First-principles data

formula	symmetry	system	functional	remark	result
rhombohedral AgH3N3C3O3Cl	#160	-	r²SCAN	doubtful: two programs disagree under PBEsol	unit-cell parameter c 10.30 Å
orthorhombic PtAg5	#65	-	HSEsol	-	calculated electronic band gap 0.0 eV
tetragonal CaNiAuSi2	#119	-	GGA-PBEsol	-	V/N 17 Å3/atom
trigonal GaAl2N3	#164	[0001]–[1-100] shear strain: +3.6%	DFT-LDA	-	strain energy 6.499 meV atom⁻¹; shear stress component 6.800 GPa